Calculated properties

Hf(OiPr)4 adsorbed on amorphous Si3N4 with 4.3 NH2 and 4.3 NH per nm², 0.43 intact molecules per nm² | r2SCAN+rVV10 (remark: not checked against measurements; partly dissociated, with a bond stretched by over 18%; one small patch, and a learned potential made the glass; counts from the monomer, though the vapour can be largely dimers; the surface is metastable, as it has a lower form; a bond of the surface opens) | ΔE_ads (negative means binding) -1.99 eV
NHNH adsorbed on Ir(111) precovered with 13.6 F per nm², 1.03 nm² cell | optB88-vdW//rev-vdW-DF2 (remark: the same calculation in rev-vdW-DF2 missed its lab check on clean surfaces) | binding energy to the surface (negative if bound) -3.40 eV | adsorption energy difference from the bare surface (positive if weaker) -1.34 eV
MoI4(ads) on hex. MoSi2(10-11) (Si-term.) | RPBE//rev-vdW-DF2 (remark: the same calculation in rev-vdW-DF2 missed its lab check; the surface itself rearranges) | binding energy to the surface (negative if bound) -1.53 eV | E_f [reference phases: Mo(s), HI(g), H2(g)] -2.66 eV
isobutane adsorbed on hydroxylated α-Al2O3(0001), with 15.3 bridging OH per nm², 0.73 intact molecules per nm² | r2SCAN+rVV10 in VASP (remark: not checked against measurements) | ΔE_ads (negative means binding) -0.38 eV
Zn(C2H5)F adsorbed on W(110) | optB88-vdW//rev-vdW-DF2 (remark: the same calculation in rev-vdW-DF2 missed its lab check; an adsorbate has partly split) | binding energy to the surface (negative if bound) -2.13 eV | energy of formation from Zn(s), CH4(g), HF(g) and H2(g) -0.44 eV
Al(CH3CH(CH2)CH3)2(acac)/IrAl(110) (Al/Ir-terminated), acac: acetylacetonate | optB88-vdW//rev-vdW-DF2 (remark: the same calculation in rev-vdW-DF2 missed its lab check) | binding energy to the surface (negative if bound) -1.98 eV | energy of formation from Al(s), CH4(g), H2O(g) and H2(g) 6.15 eV
SiCl4 adsorbate on the clean (110) face of rutile-structured GeO2, 0.93 intact molecules per nm² | RPBE-D3//r2SCAN+rVV10 (remark: not checked against measurements; depends on the slab's thickness; at best metastable, as a reacted form is lower in r2SCAN+rVV10) | ΔE_ads (negative means binding) -0.50 eV
HF-adsorbed hydroxylated m-ZrO2 (-111) surface, 4.5 bridging OH groups/nm², 0.75 intact molecules per nm² | HSE06-D3//r2SCAN+rVV10 (remark: not checked against measurements; at best metastable, as a reacted form is lower in r2SCAN+rVV10) | ΔE_ads (negative means binding) -0.84 eV
CH4 adsorbed on bare Ru(0001), coverage 0.99 per nm², intact | vdW-DF2 (remark: the same calculation in r2SCAN+rVV10 missed its lab check) | ΔE_ads (negative means binding) -0.13 eV
Al(N(CH3)2)I2 fragment on the aluminum-terminated Al3Ti(110) surface | RPBE//rev-vdW-DF2 (remark: the same calculation in rev-vdW-DF2 missed its lab check) | binding energy to the surface (negative if bound) -1.36 eV | formation energy (reference states: Al(s), CH4(g), NH3(g), HI(g), H2(g)) -1.16 eV
Ru(EtCp)2 adsorbed on 4H-SiC(0001), with one H on each top Si atom, 1.02 intact molecules per nm² | HSE06-D3//r2SCAN+rVV10 (remark: not checked against measurements) | ΔE_ads (negative means binding) -0.79 eV
CoCp2 adsorbed on bare anatase TiO2(101), 0.86 intact molecules per nm² | r2SCAN+rVV10 (remark: not checked against measurements; the gap nearly closes, so it's sensitive to the cell and method) | ΔE_ads (negative means binding) -1.17 eV
ClF3 adsorbed on Si(111), with one H on each top Si atom, coverage 0.87 per nm², intact | ωB97M-V//r2SCAN+rVV10 (remark: not checked against measurements; at best metastable, as a reacted form is lower in r2SCAN+rVV10) | ΔE_ads (negative means binding) -0.03 eV
MeNH2 adsorbed on α-cristobalite SiO2(101) with 2.4 OSiMe3 and 2.4 OH per nm², 0.61 intact molecules per nm² | RPA@PBEsol//r2SCAN+rVV10 (remark: not checked against measurements; distant slab atoms move, so it may depend on the cell's size; one of several forms of this termination) | ΔE_ads (negative means binding) -0.63 eV
Co(acac)3 adsorbed on Co/Si-terminated CoSi(100), acac: acetylacetonate | RPBE//rev-vdW-DF2 (remark: the same calculation in rev-vdW-DF2 missed its lab check) | binding energy to the surface (negative if bound) 0.79 eV | energy of formation from Co(s), CH4(g), H2O(g) and H2(g) 19.94 eV
SiH2(NHtBu)2 adsorbed on hydroxylated monoclinic HfO2(-111), with 2.3 terminal OH and 2.3 bridging OH per nm², 0.76 intact molecules per nm² | ωB97M-V//r2SCAN+rVV10 (remark: not checked against measurements) | ΔE_ads (negative means binding) -1.81 eV